Calculated properties

According to r2SCAN+rVV10, a free-standing (001) slab of polar orthorhombic (Pca21) HfO2 with 6 cation layers (polar axis [001], 2 H2O added to each side of the 26 Å² surface cell, positive and negative refer to the as-cut polarization) (remark: not checked against measurements; the film left that phase as it relaxed, and what it became depends on the search) has a mean cation–O bond length for 4-coordinate O on the negatively polarized surface of 2.17 angstrom, a mean atoms-in-molecules (AIM) charge per O atom bonded to 4 cations at the negative (P−) polar face of -1.35 e, an average cation–OH bond length for 1-fold coordinated OH on the negative polar surface of 2.07 angstrom, an avg. Bader partial charge of OH (bound to 1 cation, negative polar surface) of -0.66 e, an average cation–OH bond length for 2-fold coordinated OH on the negative polar surface of 2.08 angstrom and a mean Bader charge on OH bonded to 2 cations at the negative polar face of -0.66 e.